First-principles data

crystal; system; theory; remark; quadrupole coupling C_Q of ¹⁷O [MHz]; field-gradient asymmetry η
amorphous In-Ga-Zn-O (In:Ga:Zn = 2:3:1); "O atom (bonded to 3 Ga; 3.76 Å from the defect) at an O vacancy holding two H (charge 0; as two H on metals; the missing O was bonded to 1 In and 2 Ga; nearest metals Ga at 1.8 Å, In at 2.1 Å, Ga at 2.5 Å, Zn at 3.3 Å and Ga at 3.4 Å)"; r2SCAN; "such values missed their lab check; a learned potential made the glass"; 4.83; 0.35